Simulation summary

We ran r²SCAN+rVV10 on an unsupported 8-cation-layer (101) slab cleaved from ferroelectric o-Hf0.5Zr0.5O2 (Pca21) (polar axis c, Hf and Zr in alternate planes, at +1.5% biaxial strain, with 1 × (OH⁻ added on the positive face and H⁺ added on the negative face) per 38 Å² cell) (remark: not checked against measurements) and found that its mean bond length in cation layer 1 (counted from the polarization's positive face) is 2.091 Å, its mean bond length in cation layer 2 (counted from the polarization's positive face) is 2.126 Å, its mean bond length in cation layer 3 (counted from the polarization's positive face) is 2.147 Å, its mean bond length in cation layer 4 (counted from the polarization's positive face) is 2.147 Å, its mean bond length in cation layer 5 (counted from the polarization's positive face) is 2.149 Å and its mean bond length in cation layer 6 (counted from the polarization's positive face) is 2.146 Å. When a freestanding (100)-oriented film of rocksalt AlN (Fm-3m, 8 cation layers thick) (2×2 cell, with 2 HF taken up on each face per 32 Å² cell) is calculated with r²SCAN+rVV10 (remark: not checked against measurements; it may have no barrier to the lower form; only metastable), the mean bond length in cation layer 1 (counted from the surface, mean of both faces) is 1.943 Å, the mean bond length in cation layer 2 (counted from the surface, mean of both faces) is 2.015 Å, the mean bond length in cation layer 3 (counted from the surface, mean of both faces) is 2.016 Å and the mean bond length in cation layer 4 (counted from the surface, mean of both faces) is 2.015 Å.